Calculated properties

SiO2(101) (α-cristobalite, single SiOH: 4.9 nm⁻²), C atom (in C5H13O2Si; bonded to 2 H, C and Si) of the adsorbed product of the step O-H* + Si(nPr)(OMe)3 → O-Si(nPr)(OMe)2* + MeOH, coverage 0.61 per nm² | r2SCAN ΔSCF on r2SCAN+rVV10 geometries (remark: not checked against measurements; the product may have lower forms) | core-level C 1s binding-energy shift (relative to C bonded to 2 H, C and Si in gaseous Si(nPr)(OMe)3): 0.43 eV | initial-state part of the C 1s shift (relative to C bonded to 2 H, C and Si in gaseous Si(nPr)(OMe)3): 1.00 eV | final-state (screening) part of the C 1s shift (relative to C bonded to 2 H, C and Si in gaseous Si(nPr)(OMe)3): -0.57 eV
Ir(111), with a quarter layer of O in fcc hollows (2×2), C atom (bonded to 3 H and C) of intact adsorbed Pt(MeCp)Me3, coverage 0.98 per nm² | RPBE ΔSCF on r2SCAN+rVV10 geometries (remark: not checked against measurements) | core-level C 1s binding-energy shift (relative to C bonded to 3 H and C in gaseous Pt(MeCp)Me3, after adding the adsorbate-free surface's work function): -0.10 eV
pristine TiN(100), C atom (bonded to 2 O and C) of intact adsorbed acetic acid, coverage 0.86 per nm² | r2SCAN ΔSCF on r2SCAN+rVV10 geometries (remark: not checked against measurements) | chemical shift of the carbon 1s binding energy relative to C with 2 O and one C as neighbours in AcOH vapour after adding the work function of the surface without adsorbate: -4.81 eV | C 1s XPS shift, initial-state part (ref. C bonded to 2 O and 1 C in AcOH gas, Φ of adsorbate-free surface added): 0.34 eV | core-hole screening contribution to the C 1s XPS shift from C coordinated to 2 O and C in AcOH vapor with the pre-adsorption surface work function added: -5.15 eV
adsorbate-free Ru (0001) facet, C atom (bonded to 3 F and C; C-F 1.33 to 1.37 Å, C-C 1.50 Å) of intact adsorbed hexafluoroacetylacetone (enol), coverage 0.99 per nm² | PBEsol ΔSCF on r2SCAN+rVV10 geometries (remark: not checked against measurements) | core-level C 1s binding-energy shift (relative to C bonded to 3 F and C in gaseous Hhfac, 1.34, 1.34, 1.34 and 1.52 Å from its heavy neighbours, after adding the adsorbate-free surface's work function): -2.34 eV
p(2×1)-O/Mo(110) (0.5 ML, threefold hollow), C atom (in C2H5O; bonded to 3 H and C) of reacted Si(OEt)4 (split into C6H15O3Si (on Mo and O) and C2H5O (on Mo)), coverage 0.89 per nm² | PBEsol ΔSCF on r2SCAN+rVV10 geometries (remark: not checked against measurements; other products may be lower) | core-level C 1s binding-energy shift (relative to C bonded to 3 H and C in gaseous Si(OEt)4, after adding the adsorbate-free surface's work function): -0.39 eV
amorphous InGaZnO4 with 6.9 OH per nm², C atom (bonded to H, 2 C and Mg; C-C 1.39 to 1.47 Å, C-Mg 2.56 Å) of intact adsorbed MgCp2, coverage 0.86 per nm² | r2SCAN ΔSCF on r2SCAN+rVV10 geometries (remark: not checked against measurements; one small patch, and a learned potential made the glass; the surface is metastable, as it has a lower form; partly dissociated, with a bond stretched by over 18%; a bond of the surface opens) | C 1s binding energy minus that of C bonded to H, 2 C and Mg in gaseous MgCp2: -1.21 eV | initial-state part of the C 1s shift (relative to C bonded to H, 2 C and Mg in gaseous MgCp2): 0.12 eV | final-state (screening) part of the C 1s shift (relative to C bonded to H, 2 C and Mg in gaseous MgCp2): -1.33 eV
pristine RuAl(110), C atom (bonded to 2 H and C, and to 2 Ru of the surface; one of 2 alike) of intact adsorbed (2,4-dimethylpentadienyl)(ethylcyclopentadienyl)ruthenium, coverage 1.00 per nm² | PBEsol ΔSCF on r2SCAN+rVV10 geometries (remark: not checked against measurements; partly dissociated, with a bond stretched by over 18%) | core-level C 1s binding-energy shift (relative to C bonded to 2 H, C and Ru in gaseous Ru(EtCp)(dmpd), after adding the adsorbate-free surface's work function): -0.05 eV
Si(100)-(2×1) with every dimer capped by one OH and one H, the OH groups aligned on one side of the row, C atom (in C2H4; bonded to 2 H and C, and to Si of the surface; one of 2 alike) of reacted C2H4 (inserted into a surface Si-Si bond), coverage 0.85 per nm² | r2SCAN ΔSCF on r2SCAN+rVV10 geometries (remark: not checked against measurements; other products may be lower) | C 1s core-electron binding energy shift (ΔCEBE) relative to C bound to 2 H and C in an isolated C2H4 molecule: -2.26 eV | C 1s chemical shift in the initial-state approximation, referenced to carbon bonded to 2 H and one C in the free C2H4 molecule: 0.14 eV | C 1s final-state shift vs. C with 2 H and one C as nearest neighbors in C2H4 vapor: -2.40 eV
4H-SiC with a nitrided SiO2 dielectric on its polar faces, C atom (bonded to 4 Si at 1.72 to 1.85 Å; 7.1 Å from the defect's centre; 1.8 Å into the 4H-SiC from the interface at the Si face (0001) of 4H-SiC) at interstitial H (charge -1; 5.3 Å into the amorphous SiO2 from the interface at the Si face (0001) of 4H-SiC) in a stack | HSE06 ΔSCF (remark: atoms' shifts narrowly missed their lab check; one small model of the interface; atoms move off their sites) | E_B(C 1s) − ⟨E_B⟩(C 1s inside defect-free 4H-SiC): -1.56 eV
hydroxylated anatase TiO2(001) surface (4.7 terminal OH/nm²), C atom (in C5H16NSi, which has no bond to the surface; bonded to 3 H and Si; C-Si 1.85 Å; one of 2 alike) of reacted SiMe3(NMe2) (turned into C5H16NSi (with H from the slab, with no bond to the surface)), coverage 0.78 per nm² | PBEsol ΔSCF on r2SCAN+rVV10 geometries (remark: not checked against measurements; the real surface's full reconstruction is left out; other products may be lower) | XPS chemical shift of C 1s with respect to C bonded to 3 H and one Si in gaseous (dimethylamino)trimethylsilane: 0.54 eV
clean Si-Co-Si trilayer-terminated CoSi2(111), C atom (in C2H6N; bonded to 3 H and N; one of 2 alike) of reacted Sn(NMe2)4 (split into C6H18N3Sn (on Co and Si) and C2H6N (on Si)), coverage 0.91 per nm² | PBEsol ΔSCF on r2SCAN+rVV10 geometries (remark: not checked against measurements; other products may be lower) | C 1s BE shift vs. C bonded to 3 H and N in Sn(NMe2)4(g) (WF of adsorbate-free surface added): -0.46 eV
4H-SiC, B_Si-C_i pair, 4H polytype, charge -1, on the Si site with 4 C at 1.88 to 1.89 Å, atom: C with 1 B at 1.48 Å and 2 C at 1.60 Å, part of the defect | HSE06 ΔSCF on r2SCAN geometries (remark: such values missed their lab check) | C 1s core-level binding energy shift relative to the average over C sites in the perfect crystal: -0.70 eV
amorphous HfO2 bearing 6.7 OH groups per square nanometer, C atom (bonded to 3 H and Al; C-Al 1.96 Å) of intact adsorbed AlMe3, coverage 0.84 per nm² | HSE06 ΔSCF on r2SCAN+rVV10 geometries (remark: not checked against measurements; one small patch, and a learned potential made the glass; a bond of the surface opens) | C 1s binding energy shift relative to C bonded to 3 H and Al in gas-phase trimethylaluminum: -1.67 eV
adsorbate-free W (110) facet, C atom (in C2H5Zn; bonded to 2 H, C and Zn) of reacted ZnEt2 (split into C2H5Zn (on W) and C2H5 (on W)), coverage 0.88 per nm² | PBEsol ΔSCF on r2SCAN+rVV10 geometries (remark: not checked against measurements; other products may be lower) | core-level C 1s binding-energy shift (relative to C bonded to 2 H, C and Zn in gaseous ZnEt2, after adding the adsorbate-free surface's work function): -1.41 eV
(-111)-oriented monoclinic ZrO2 after surface hydroxylation (4.5 × 10¹⁴ OH/cm² in bridging sites), C atom (bonded to O and 2 C, and to O of the surface) of intact adsorbed acetylacetone (enol), coverage 0.75 per nm² | r2SCAN ΔSCF on r2SCAN+rVV10 geometries (remark: not checked against measurements; at best metastable, as a reacted form is lower; a bond of the surface opens) | C 1s core-level shift relative to C bonded to O and 2 C in gas-phase Hacac (heavy-atom neighbors at 1.25, 1.43 and 1.50 Å): 0.02 eV | initial-state part of the C 1s shift (relative to C bonded to O and 2 C in gaseous Hacac, 1.25, 1.43 and 1.50 Å from its heavy neighbours): 1.25 eV | final-state (screening) part of the C 1s shift (relative to C bonded to O and 2 C in gaseous Hacac, 1.25, 1.43 and 1.50 Å from its heavy neighbours): -1.23 eV
adsorbate-free Rh (111) facet, C atom (bonded to F and 2 C, and to Rh of the surface; one of 2 alike) of intact adsorbed hexafluorobutadiene, coverage 1.01 per nm² | RPBE ΔSCF on r2SCAN+rVV10 geometries (remark: not checked against measurements) | core-level C 1s binding-energy shift (relative to C bonded to 2 C and F in gaseous C4F6, after adding the adsorbate-free surface's work function): -3.55 eV